Formula & Space group & System & Method & Remark & Result \\
\hline
CdIn2 & - & (001) film, about 8 Å thick ({111} on the underlying cubic axes), with Sn for the outermost In & LDA (VWN)+SOC & doubtful: the k-mesh, or the interpolation on it, may be too coarse & average DOS within approximately ±0.2 eV of the Fermi level 0.783 states/eV per atom \\
CoCuGaAs (cobalt copper gallium arsenide) & Pmn2$_{1}$, No. 31 & (010)-oriented surface, 11.5 Å thick film & GGA-PBEsol & - & calculated energy gap 0.00 eV \\
Bi$_{2}$Te$_{2}$Se & R$\bar{3}$m, No. 166 & isolated sheet, 2 ML & r2SCAN+D3(BJ) & - & electron affinity χ 4.51 eV \\
HfTi3Si8 & Amm2 & - & LDA & - & average DOS within approximately ±0.4 eV of the Fermi level 0.291 states/eV per atom \\